Simulation summary

Formula & Symmetry & Method & Result \\
\hline
AgCd$_{2}$GaSe$_{2}$S$_{2}$ & #8 & r2SCAN+rVV10 shifted to the HSE06 gap & refractive index at long wavelengths 2.55; electronic permittivity 6.49; refractive index at 589 nm 2.58; birefringence at long wavelengths 0.019; birefringence at 589 nm 0.286; onset of direct absorption at 1 per μm 1.03 eV \\
K2NaSbF6 & P21/c & r2SCAN shifted to the HSE06 gap & refractive index at long wavelengths 1.56; electronic permittivity 2.42; refractive index at 589 nm 1.58; birefringence at long wavelengths 0.004; birefringence at 589 nm 0.004; Abbe number 31 \\
Mg$_{30}$CoVO$_{32}$ (magnesium cobalt vanadium oxide) & #123 & r2SCAN+U shifted to the HSE06 gap & refractive index at long wavelengths 1.71; electronic permittivity 2.94; refractive index at 589 nm 1.75; birefringence at long wavelengths 0.032; birefringence at 589 nm 0.106; onset of direct absorption at 1 per μm 2.48 eV \\
Na$_{2}$MnZr$_{2}$S$_{6}$ (sodium manganese zirconium sulfide) & #12 & r2SCAN shifted to the HSE06 gap & refractive index at long wavelengths 2.49; electronic permittivity 6.20; refractive index at 589 nm 2.83; birefringence at long wavelengths 0.323; birefringence at 589 nm 0.678; onset of direct absorption at 1 per μm 2.18 eV \\
AgTa$_{3}$O$_{8}$ (silver tantalum oxide) & #72 & r2SCAN shifted to the HSE06 gap & refractive index at long wavelengths 2.27; electronic permittivity 5.14; refractive index at 589 nm 2.33; birefringence at long wavelengths 0.085; birefringence at 589 nm 0.104; Abbe number 27 \\
B18H16S2 & P21/c & r2SCAN+rVV10 shifted to the HSE06 gap & refractive index at long wavelengths 1.89; electronic permittivity 3.58; refractive index at 589 nm 1.94; birefringence at long wavelengths 0.160; birefringence at 589 nm 0.185; Abbe number 29 \\
CeCuMgS$_{3}$ (cerium copper magnesium sulfide) & #11 & r2SCAN shifted to the HSE06 gap & refractive index at long wavelengths 2.55; electronic permittivity 6.51; refractive index at 589 nm 2.44; birefringence at long wavelengths 0.235; birefringence at 589 nm 0.561; onset of direct absorption at 1 per μm 1.67 eV \\
La$_{5}$As$_{2}$O$_{10}$Cl & #12 & r2SCAN shifted to the HSE06 gap & refractive index at long wavelengths 1.99; electronic permittivity 3.95; refractive index at 589 nm 2.03; birefringence at long wavelengths 0.065; birefringence at 589 nm 0.070; Abbe number 34 \\
C$_{8}$H$_{6}$F$_{3}$N$_{5}$O$_{2}$ & #2 & r2SCAN+rVV10 shifted to the HSE06 gap & refractive index at long wavelengths 1.70; electronic permittivity 2.90; refractive index at 589 nm 1.74; birefringence at long wavelengths 0.445; birefringence at 589 nm 0.499; Abbe number 24 \\
KSrPS4 & Pnma & r2SCAN+rVV10 shifted to the HSE06 gap & refractive index at long wavelengths 2.04; electronic permittivity 4.16; refractive index at 589 nm 2.10; birefringence at long wavelengths 0.012; birefringence at 589 nm 0.015; Abbe number 23 \\
BaZrSi2O7 & C2 & r2SCAN shifted to the HSE06 gap & refractive index at long wavelengths 1.77; electronic permittivity 3.14; refractive index at 589 nm 1.79; birefringence at long wavelengths 0.040; birefringence at 589 nm 0.041; Abbe number 51 \\
BiIn$_{2}$S$_{4}$ (bismuth indium sulfide) & #126 & r2SCAN shifted to the HSE06 gap with spin–orbit coupling & refractive index at long wavelengths 2.66; electronic permittivity 7.06; refractive index at 589 nm 3.04; birefringence at long wavelengths 0.003; birefringence at 589 nm 0.100; onset of direct absorption at 1 per μm 2.42 eV \\
C$_{28}$H$_{22}$CuN$_{8}$O$_{6}$ & #2 & r2SCAN+rVV10 shifted to the HSE06 gap & refractive index at long wavelengths 1.83; electronic permittivity 3.35; refractive index at 589 nm 1.89; birefringence at long wavelengths 0.517; birefringence at 589 nm 0.589; Abbe number 20 \\
CaAg$_{2}$SnBr$_{6}$ (calcium silver tin bromide) & #148 & r2SCAN+rVV10 shifted to the HSE06 gap & refractive index at long wavelengths 2.11; electronic permittivity 4.43; refractive index at 589 nm 2.20; birefringence at long wavelengths 0.034; birefringence at 589 nm 0.040; Abbe number 15 \\
CsBi$_{2}$Br$_{7}$ (cesium bismuth bromide) & #2 & r2SCAN+rVV10 shifted to the HSE06 gap & refractive index at long wavelengths 2.16; electronic permittivity 4.65; refractive index at 589 nm 2.27; birefringence at long wavelengths 0.031; birefringence at 589 nm 0.033; Abbe number 13 \\
Ba4La3F17 & P1 & r2SCAN shifted to the HSE06 gap & refractive index at long wavelengths 1.56; electronic permittivity 2.42; refractive index at 589 nm 1.56; birefringence at long wavelengths 0.001; birefringence at 589 nm 0.001; Abbe number 93 \\